First-principles data

Compound  Case  Functional  Remark  ΔE$_{TS}$ (vs. separated reactants) [eV]  E$_{a}$ from the adsorbed state [eV]  ΔE, separated reactants → adsorbed products [eV]  Reaction energy to the fully separated products, referenced to the separated reactants [eV]
amorphous SiO2 with 4.1 OH per nm²  reaction [C5H9O2]* + MoO2Cl2 → Cl* + [C5H9O2]MoO2Cl at a full inhibitor layer of pivalic acid (bound by tBuCOOH + OH* → C5H9O2* + H2O; 2.8 per nm²), less one molecule per cell,, 1.45 nm² cell  ωB97M-V//r2SCAN+rVV10  not checked against measurements; one patch of a glass that a learned potential made; the slab has a lower form  0.98  1.69  0.47  0.45